First-principles data

According to HSE06 hybrid DFT, silicon on the gallium site in GaY3S6 (Cmc21) has an E(−/+) - E_VBM of 2.74 eV and an E_CBM - E(−/+) of 0.35 eV.
According to HSE06 hybrid DFT, hydrogen at an interstitial site in praseodymium oxide bromide (PrOBr) (P4/nmm) (remark: 4f levels left out) has an E(−/+) - E_VBM of 3.63 eV and an E_CBM - E(−/+) of 1.90 eV.
At the HSE06 hybrid DFT level, Al on Hf's site next to Sc on Hf's site in HfO2 (Pca21) (remark: the host may rearrange around Al_Hf–Sc_Hf(0)) shows an E(2−/0) - E_VBM of 1.56 eV and an E_CBM - E(2−/0) of 4.53 eV.
At the r2SCAN with HSE06 band edges level, manganese on the zinc site in ordered Cd0.75Zn0.25S (P-43m) (remark: Its formation energy is below zero at every Fermi level, so either the crystal takes up this defect in bulk, or a competing phase that would limit it isn't listed) shows an E(0/+) - E_VBM of 0.20 eV and an E_CBM - E(0/+) of 2.13 eV.
According to DD-RSH-CAM, a native niobium interstitial in fergusonite lanthanum orthoniobate (C2/c) has an E(+/2+) - E_VBM of 4.31 eV, an E_CBM - E(+/2+) of 2.28 eV, an E(0/+) - E_VBM of 5.08 eV, an E_CBM - E(0/+) of 1.50 eV, an E(−/0) - E_VBM of 5.40 eV and an E_CBM - E(−/0) of 1.19 eV.
At the HSE06 hybrid DFT level, a germanium-on-mercury antisite in Hg2GeO4 (Fddd) (remark: further charges may be stable) shows an E(+/2+) - E_VBM of 2.11 eV, an E_CBM - E(+/2+) of 0.18 eV, an E(0/+) - E_VBM of 2.24 eV and an E_CBM - E(0/+) of 0.04 eV.
According to r2SCAN with HSE06 band edges, a native sulfur interstitial in Cu2AgPS4 (Pmn21) has an E(0/+) - E_VBM of 0.65 eV, an E_CBM - E(0/+) of 1.77 eV, an E(2−/0) - E_VBM of 1.93 eV and an E_CBM - E(2−/0) of 0.50 eV.
According to r2SCAN with HSE06 band edges, a gallium-on-scandium antisite in brownmillerite GaScSr2O5 has an E(0/+) - E_VBM of 0.61 eV and an E_CBM - E(0/+) of 3.89 eV.